Crystal; System; Functional; Remark; Infrared intensity (per cell, summed over both in-plane directions) [km/mol]
(101) surface of α-cristobalite SiO2 with 4.9 Q³ silanols/nm²; "band of the O-H stretch of weakly hydrogen-bonded OH bonded to Si (the higher in wavenumber of 2 such; one mode per cell) at the reacting site before the step O-HfI3* + H2O → O-HfI2(OH)* + HI (earlier: HfI4 binds at O-H and loses I as HI), cell area 1.6 nm²"; PBEsol; "not checked against measurements; rough, from few k-points"; 450